Within r2SCAN with spin–orbit coupling, CB electrons in rhombohedral PbSb<sub>2</sub>Te<sub>4</sub> [R-3m, no. 166] (remark: The undoped crystal's own electrons and holes change the coefficient by 10 μV/K or more up to 10¹⁸ per cm³ at 300 K, up to 10¹⁹ at 600 K and up to 10²⁰ at 900 K, and the second set's often at heavier doping and lower temperature too. Those values, of which some even have their sign reversed, hang on the gap, and on giving electrons and holes the same relaxation time. r2SCAN usually makes a gap too narrow. HSE06 gives these bands a gap of 0.12 eV) is found to have a Seebeck coefficient S at T = 600 K and doping concentration 1e+18 cm⁻³ of -19 μV K⁻¹, a Seebeck coefficient S at T = 600 K and doping concentration 1e+19 cm⁻³ of -136 μV K⁻¹ and a Seebeck coefficient S at T = 600 K and doping concentration 1e+20 cm⁻³ of -99 μV K⁻¹.
Within r2SCAN with spin–orbit coupling, electrons in Nb2Ru3Ge2 [R3m] (remark: The undoped crystal's own electrons and holes change the coefficient by 10 μV/K or more up to 10¹⁸ per cm³ at 300 K, up to 10¹⁹ at 600 K and up to 10²⁰ at 900 K, and the second set's often at heavier doping and lower temperature too. Those values hang on the gap, and on giving electrons and holes the same relaxation time. HSE06 gives these bands a gap of 0.69 eV) is found to have a Seebeck coefficient S at T = 600 K and doping concentration 1e+18 cm⁻³ of -130 μV K⁻¹, a Seebeck coefficient S at T = 600 K and doping concentration 1e+19 cm⁻³ of -242 μV K⁻¹, a Seebeck coefficient S at T = 600 K and doping concentration 1e+20 cm⁻³ of -160 μV K⁻¹ and a Seebeck coefficient S at T = 600 K and doping concentration 1e+21 cm⁻³ of -43 μV K⁻¹.
Electrons in YAgSi [P-62m] was studied in r2SCAN with spin–orbit coupling (remark: The undoped crystal's own electrons and holes change the coefficient by 10 μV/K or more up to 10²⁰ per cm³ at 300 K, up to 10²¹ at 600 K and up to 10²¹ at 900 K, and the second set's often at heavier doping and lower temperature too. Those values hang on the overlap, and on giving electrons and holes the same relaxation time. r2SCAN can close a real gap. HSE06 gives these bands no gap), where its Seebeck coefficient S at T = 600 K and doping concentration 1e+18 cm⁻³ equals -15 μV K⁻¹, its Seebeck coefficient S at T = 600 K and doping concentration 1e+19 cm⁻³ equals -15 μV K⁻¹, its Seebeck coefficient S at T = 600 K and doping concentration 1e+20 cm⁻³ equals -20 μV K⁻¹ and its Seebeck coefficient S at T = 600 K and doping concentration 1e+21 cm⁻³ equals -31 μV K⁻¹.
Holes in CaGeO<sub>3</sub> wollastonite was studied in HSE06 with spin–orbit coupling (remark: The holes are so heavy that they may hop rather than move in bands, which the calculation assumes), where its Seebeck coefficient S at T = 600 K and doping concentration 1e+18 cm⁻³ equals 787 μV K⁻¹, its Seebeck coefficient S at T = 600 K and doping concentration 1e+19 cm⁻³ equals 588 μV K⁻¹, its Seebeck coefficient S at T = 600 K and doping concentration 1e+20 cm⁻³ equals 390 μV K⁻¹ and its Seebeck coefficient S at T = 600 K and doping concentration 1e+21 cm⁻³ equals 193 μV K⁻¹.
Holes in monoclinic copper aluminum telluride CuAlTe<sub>2</sub> [Pm, no. 6] was studied in r2SCAN with spin–orbit coupling (remark: The undoped crystal's own electrons and holes change the coefficient by 10 μV/K or more up to 10¹⁸ per cm³ at 900 K, and the second set's often at heavier doping and lower temperature too. Those values hang on the gap, and on giving electrons and holes the same relaxation time. r2SCAN usually makes a gap too narrow. HSE06 gives these bands a gap of 1.30 eV), where its Seebeck coefficient S at T = 600 K and doping concentration 1e+18 cm⁻³ equals 538 μV K⁻¹, its Seebeck coefficient S at T = 600 K and doping concentration 1e+19 cm⁻³ equals 344 μV K⁻¹, its Seebeck coefficient S at T = 600 K and doping concentration 1e+20 cm⁻³ equals 182 μV K⁻¹ and its Seebeck coefficient S at T = 600 K and doping concentration 1e+21 cm⁻³ equals 87 μV K⁻¹.
CB electrons in elpasolite Cs<sub>2</sub>NaSmCl<sub>6</sub> was studied in HSE06, where its Seebeck coefficient S at T = 600 K and doping concentration 1e+18 cm⁻³ equals -746 μV K⁻¹, its Seebeck coefficient S at T = 600 K and doping concentration 1e+19 cm⁻³ equals -548 μV K⁻¹, its Seebeck coefficient S at T = 600 K and doping concentration 1e+20 cm⁻³ equals -350 μV K⁻¹ and its Seebeck coefficient S at T = 600 K and doping concentration 1e+21 cm⁻³ equals -164 μV K⁻¹.
Electrons in LuAlO3 [I4/mcm] was studied in r2SCAN with spin–orbit coupling, where its Seebeck coefficient S at T = 600 K and doping concentration 1e+18 cm⁻³ equals -541 μV K⁻¹, its Seebeck coefficient S at T = 600 K and doping concentration 1e+19 cm⁻³ equals -344 μV K⁻¹, its Seebeck coefficient S at T = 600 K and doping concentration 1e+20 cm⁻³ equals -160 μV K⁻¹ and its Seebeck coefficient S at T = 600 K and doping concentration 1e+21 cm⁻³ equals -44 μV K⁻¹.
Within r2SCAN with spin–orbit coupling, holes in cubic strontium indium tantalum oxide Sr<sub>2</sub>InTaO<sub>6</sub> [Fm-3m, no. 225] is found to have a Seebeck coefficient S at T = 600 K and doping concentration 1e+18 cm⁻³ of 824 μV K⁻¹, a Seebeck coefficient S at T = 600 K and doping concentration 1e+19 cm⁻³ of 626 μV K⁻¹, a Seebeck coefficient S at T = 600 K and doping concentration 1e+20 cm⁻³ of 428 μV K⁻¹ and a Seebeck coefficient S at T = 600 K and doping concentration 1e+21 cm⁻³ of 235 μV K⁻¹.
Holes in K2ZnH4 [Pnma] was studied in HSE06 with spin–orbit coupling, where its Seebeck coefficient S at T = 600 K and doping concentration 1e+18 cm⁻³ equals 717 μV K⁻¹, its Seebeck coefficient S at T = 600 K and doping concentration 1e+19 cm⁻³ equals 519 μV K⁻¹, its Seebeck coefficient S at T = 600 K and doping concentration 1e+20 cm⁻³ equals 322 μV K⁻¹ and its Seebeck coefficient S at T = 600 K and doping concentration 1e+21 cm⁻³ equals 135 μV K⁻¹.
Within r2SCAN with spin–orbit coupling, CB electrons in cubic Ga<sub>8</sub>As<sub>7</sub>P [F-43m, no. 216] is found to have a Seebeck coefficient S at T = 600 K and doping concentration 1e+18 cm⁻³ of -270 μV K⁻¹, a Seebeck coefficient S at T = 600 K and doping concentration 1e+19 cm⁻³ of -155 μV K⁻¹ and a Seebeck coefficient S at T = 600 K and doping concentration 1e+20 cm⁻³ of -142 μV K⁻¹.
CB electrons in melilite-type Sr<sub>2</sub>ZnSi<sub>2</sub>O<sub>7</sub> was studied in r2SCAN with spin–orbit coupling, where its Seebeck coefficient S at T = 600 K and doping concentration 1e+18 cm⁻³ equals -481 μV K⁻¹, its Seebeck coefficient S at T = 600 K and doping concentration 1e+19 cm⁻³ equals -286 μV K⁻¹ and its Seebeck coefficient S at T = 600 K and doping concentration 1e+20 cm⁻³ equals -115 μV K⁻¹.
Within r2SCAN with spin–orbit coupling, CB electrons in tetragonal NdSeF [P4/nmm, no. 129] is found to have a Seebeck coefficient S at T = 600 K and doping concentration 1e+18 cm⁻³ of -480 μV K⁻¹, a Seebeck coefficient S at T = 600 K and doping concentration 1e+19 cm⁻³ of -285 μV K⁻¹ and a Seebeck coefficient S at T = 600 K and doping concentration 1e+20 cm⁻³ of -114 μV K⁻¹.